Calculated properties

Within r²SCAN+rVV10, C8H20Cl2CoN4O4 [P-1] is found to have a 2p orbital population per C atom (occupied states) of 2.9, a centre of gravity of the occupied C 2p states with respect to the top of the valence band of -5.35 eV, a 2p orbital population per O atom (occupied states) of 4.5, a centre of gravity of the occupied O 2p states with respect to the top of the valence band of -5.04 eV, a 3p orbital population per Cl atom (occupied states) of 5.6 and a centre of gravity of the occupied Cl 3p states with respect to the top of the valence band of -2.29 eV.

PdCoY4 [C2/c, no. 15] was studied in r2SCAN, where its 4d orbital population per Y atom (occupied states) equals 2.0, its yttrium 4d band centre (filled states only, Fermi level at zero) equals -1.63 eV, its 3d orbital population per Co atom (occupied states) equals 7.9, its cobalt 3d band centre (filled states only, Fermi level at zero) equals -1.94 eV, its 4d orbital population per Pd atom (occupied states) equals 9.3 and its palladium 4d band centre (filled states only, Fermi level at zero) equals -3.56 eV.

Ru4Ti3Ge [Pmmm, no. 47] was studied in r2SCAN, where its 3d orbital population per Ti atom (occupied states) equals 2.7, its titanium 3d band centre (filled states only, Fermi level at zero) equals -2.84 eV, its 4d orbital population per Ru atom (occupied states) equals 7.4, its ruthenium 4d band centre (filled states only, Fermi level at zero) equals -3.02 eV, its 4s orbital population per Ge atom (occupied states) equals 1.3 and its germanium 4s band centre (filled states only, Fermi level at zero) equals -10.14 eV.

Within r2SCAN, SrPdZnSb2 [P4/nmm] is found to have a 5p orbital population per Sb atom (occupied states) of 4.1 and an antimony 5p band centre (filled states only, Fermi level at zero) of -3.45 eV.

Fe2GaAl [I4/mmm] was studied in r2SCAN, where its 3d orbital population per Fe atom (occupied states) equals 6.8, its iron 3d band centre (filled states only, Fermi level at zero) equals -2.65 eV, its 4s orbital population per Ga atom (occupied states) equals 1.1, its gallium 4s band centre (filled states only, Fermi level at zero) equals -7.76 eV, its 4p orbital population per Ga atom (occupied states) equals 2.6 and its gallium 4p band centre (filled states only, Fermi level at zero) equals -4.21 eV.

Within r2SCAN, WCo10B3 [Fm-3m] is found to have a 5d orbital population per W atom (occupied states) of 5.0, a tungsten 5d band centre (filled states only, Fermi level at zero) of -3.55 eV, a 3d orbital population per Co atom (occupied states) of 7.8, a cobalt 3d band centre (filled states only, Fermi level at zero) of -2.59 eV, a 2p orbital population per B atom (occupied states) of 2.9 and a boron 2p band centre (filled states only, Fermi level at zero) of -4.64 eV.

Ga5CoSc3 [P-62m, no. 189] was studied in r2SCAN, where its 4p orbital population per Ga atom (occupied states) equals 2.4 and its gallium 4p band centre (filled states only, Fermi level at zero) equals -3.00 eV.

Ba3TeO6 [R-3] was studied in r2SCAN, where its 2p orbital population per O atom (occupied states) equals 5.2 and its centre of gravity of the occupied O 2p states with respect to the top of the valence band equals -1.65 eV.

Within r2SCAN, Bi2S3O12 [P21/c, no. 14] is found to have a 2p orbital population per O atom (occupied states) of 4.9 and a centre of gravity of the occupied O 2p states with respect to the top of the valence band of -3.02 eV.

Within r²SCAN+rVV10, C12H14N2O6P2Zn [P-1] is found to have a 2p orbital population per C atom (occupied states) of 2.9, a centre of gravity of the occupied C 2p states with respect to the top of the valence band of -4.66 eV, a 3p orbital population per P atom (occupied states) of 1.3, a centre of gravity of the occupied P 3p states with respect to the top of the valence band of -5.31 eV, a 2p orbital population per O atom (occupied states) of 5.1 and a centre of gravity of the occupied O 2p states with respect to the top of the valence band of -2.90 eV.

Within r²SCAN+rVV10, C2H11N2O4P [P21/c] is found to have a 2p orbital population per C atom (occupied states) of 2.9, a centre of gravity of the occupied C 2p states with respect to the top of the valence band of -5.08 eV, a 1s orbital population per H atom (occupied states) of 0.5, a centre of gravity of the occupied H 1s states with respect to the top of the valence band of -6.00 eV, a 3p orbital population per P atom (occupied states) of 1.1 and a centre of gravity of the occupied P 3p states with respect to the top of the valence band of -4.55 eV.

Within r2SCAN, V6YGe6 [P6/mmm, no. 191] is found to have a 4d orbital population per Y atom (occupied states) of 2.4, an yttrium 4d band centre (filled states only, Fermi level at zero) of -2.52 eV, a 3d orbital population per V atom (occupied states) of 4.0, a vanadium 3d band centre (filled states only, Fermi level at zero) of -1.59 eV, a 4s orbital population per Ge atom (occupied states) of 1.4 and a germanium 4s band centre (filled states only, Fermi level at zero) of -8.70 eV.

Ru3Mg3Ge2Si [P-62m, no. 189] was studied in r2SCAN, where its 3p orbital population per Si atom (occupied states) equals 2.9 and its silicon 3p band centre (filled states only, Fermi level at zero) equals -4.35 eV.

Within r²SCAN+U, W3Bi17O34 [P1, no. 1] is found to have a 6s orbital population per Bi atom (occupied states) of 1.7, a centre of gravity of the occupied Bi 6s states with respect to the top of the valence band of -9.20 eV, a 6p orbital population per Bi atom (occupied states) of 1.4, a centre of gravity of the occupied Bi 6p states with respect to the top of the valence band of -4.52 eV, a 5d orbital population per W atom (occupied states) of 3.1 and a centre of gravity of the occupied W 5d states with respect to the top of the valence band of -5.24 eV.

C40H24F4N2O8Ru2 [P-1, no. 2] was studied in r²SCAN+rVV10, where its 2p orbital population per N atom (occupied states) equals 3.3, its nitrogen 2p band centre (filled states only, Fermi level at zero) equals -5.67 eV, its 1s orbital population per H atom (occupied states) equals 0.6, its hydrogen 1s band centre (filled states only, Fermi level at zero) equals -7.37 eV, its 4d orbital population per Ru atom (occupied states) equals 6.3 and its ruthenium 4d band centre (filled states only, Fermi level at zero) equals -2.83 eV.

Within r2SCAN, Li5Si2As4 [C2/m, no. 12] is found to have a 3p orbital population per Si atom (occupied states) of 2.6, a 4s orbital population per As atom (occupied states) of 1.6, an arsenic 4s band centre (filled states only, Fermi level at zero) of -10.62 eV, a 4p orbital population per As atom (occupied states) of 4.2 and an arsenic 4p band centre (filled states only, Fermi level at zero) of -2.50 eV.

Within r2SCAN, Sn2AlBa2 [C2/m, no. 12] is found to have a 5p orbital population per Sn atom (occupied states) of 3.5 and a tin 5p band centre (filled states only, Fermi level at zero) of -1.92 eV.

Within r2SCAN, CuPO4 [P21/c, no. 14] is found to have a 3d orbital population per Cu atom (occupied states) of 9.0, a centre of gravity of the occupied Cu 3d states with respect to the top of the valence band of -2.75 eV, a 3p orbital population per P atom (occupied states) of 1.0, a centre of gravity of the occupied P 3p states with respect to the top of the valence band of -5.40 eV, a 2p orbital population per O atom (occupied states) of 5.0 and a centre of gravity of the occupied O 2p states with respect to the top of the valence band of -3.27 eV.

Within r2SCAN, AlPd5Ti [P4/mmm, no. 123] is found to have a 3d orbital population per Ti atom (occupied states) of 2.6, a titanium 3d band centre (filled states only, Fermi level at zero) of -2.41 eV, a 4d orbital population per Pd atom (occupied states) of 9.3, a palladium 4d band centre (filled states only, Fermi level at zero) of -3.10 eV, a 3p orbital population per Al atom (occupied states) of 2.1 and an aluminum 3p band centre (filled states only, Fermi level at zero) of -3.15 eV.

Within r²SCAN+rVV10, VNbS4 [Cmm2, no. 35] is found to have a 4d orbital population per Nb atom (occupied states) of 4.0, a 3d orbital population per V atom (occupied states) of 3.8, a centre of gravity of the occupied V 3d states with respect to the top of the valence band of -2.09 eV, a 3p orbital population per S atom (occupied states) of 4.4 and a centre of gravity of the occupied S 3p states with respect to the top of the valence band of -2.86 eV.

Within r2SCAN, Pt2SrGe2 [P4/nmm, no. 129] is found to have a 5d orbital population per Pt atom (occupied states) of 9.1, a platinum 5d band centre (filled states only, Fermi level at zero) of -3.74 eV, a 4s orbital population per Ge atom (occupied states) of 1.5, a germanium 4s band centre (filled states only, Fermi level at zero) of -9.00 eV, a 4p orbital population per Ge atom (occupied states) of 3.0 and a germanium 4p band centre (filled states only, Fermi level at zero) of -3.67 eV.

Within r²SCAN+rVV10, Cd4TeSe3 [Pmm2] is found to have a 4p orbital population per Se atom (occupied states) of 5.2 and a centre of gravity of the occupied Se 4p states with respect to the top of the valence band of -2.29 eV.

Within r2SCAN, Li2Pb3PuS6 [C2/m] is found to have a 3p orbital population per S atom (occupied states) of 4.7 and a centre of gravity of the occupied S 3p states with respect to the top of the valence band of -2.22 eV.

C8H16Cl2O2Pt [C2/c, no. 15] was studied in r²SCAN+rVV10, where its 2p orbital population per O atom (occupied states) equals 3.9, its centre of gravity of the occupied O 2p states with respect to the top of the valence band equals -5.34 eV, its 3p orbital population per Cl atom (occupied states) equals 5.6 and its centre of gravity of the occupied Cl 3p states with respect to the top of the valence band equals -1.31 eV.

sillenite-type GaBi12O20 was studied in r2SCAN, where its 4p orbital population per Ga atom (occupied states) equals 0.8, its gallium 4p band centre (filled states only, Fermi level at zero) equals -3.12 eV, its 2p orbital population per O atom (occupied states) equals 5.0 and its oxygen 2p band centre (filled states only, Fermi level at zero) equals -2.24 eV.

Within r2SCAN, AuCo8 [I4/mmm, no. 139] is found to have a 3d orbital population per Co atom (occupied states) of 7.8, a cobalt 3d band centre (filled states only, Fermi level at zero) of -2.79 eV, a 5d orbital population per Au atom (occupied states) of 9.6 and a gold 5d band centre (filled states only, Fermi level at zero) of -5.70 eV.

V2Nb4Si5 [Ibam, no. 72] was studied in r2SCAN, where its 4d orbital population per Nb atom (occupied states) equals 4.4, its niobium 4d band centre (filled states only, Fermi level at zero) equals -2.80 eV, its 3d orbital population per V atom (occupied states) equals 4.0, its vanadium 3d band centre (filled states only, Fermi level at zero) equals -2.17 eV, its 3p orbital population per Si atom (occupied states) equals 2.8 and its silicon 3p band centre (filled states only, Fermi level at zero) equals -3.94 eV.

Within r2SCAN, Zn3AuLa2 [Pmm2, no. 25] is found to have a 3d orbital population per Zn atom (occupied states) of 9.9 and a zinc 3d band centre (filled states only, Fermi level at zero) of -7.35 eV.

Within r2SCAN, Ga2ZnSr4 [I4/mmm, no. 139] is found to have a 3d orbital population per Zn atom (occupied states) of 10, a zinc 3d band centre (filled states only, Fermi level at zero) of -7.14 eV, a 4s orbital population per Ga atom (occupied states) of 1.7, a gallium 4s band centre (filled states only, Fermi level at zero) of -5.55 eV, a 4p orbital population per Ga atom (occupied states) of 3.1 and a gallium 4p band centre (filled states only, Fermi level at zero) of -0.89 eV.

Within r2SCAN, TaW5 [Cmmm] is found to have a 5d orbital population per Ta atom (occupied states) of 4.0, a tantalum 5d band centre (filled states only, Fermi level at zero) of -2.76 eV, a 5d orbital population per W atom (occupied states) of 4.9 and a tungsten 5d band centre (filled states only, Fermi level at zero) of -2.91 eV.

Within r²SCAN+rVV10, C19H15BINO2 [P-1] is found to have a 2p orbital population per C atom (occupied states) of 2.8, a centre of gravity of the occupied C 2p states with respect to the top of the valence band of -4.81 eV, a 1s orbital population per H atom (occupied states) of 0.7, a centre of gravity of the occupied H 1s states with respect to the top of the valence band of -6.03 eV, a 2p orbital population per B atom (occupied states) of 1.3 and a centre of gravity of the occupied B 2p states with respect to the top of the valence band of -5.07 eV.

Within r²SCAN+U, SrMn3As3O12 [Imma, no. 74] is found to have a 3d orbital population per Mn atom (occupied states) of 5.1, a centre of gravity of the occupied Mn 3d states with respect to the top of the valence band of -2.87 eV, a 4s orbital population per As atom (occupied states) of 0.5, a centre of gravity of the occupied As 4s states with respect to the top of the valence band of -9.77 eV, a 4p orbital population per As atom (occupied states) of 1.2 and a centre of gravity of the occupied As 4p states with respect to the top of the valence band of -6.04 eV.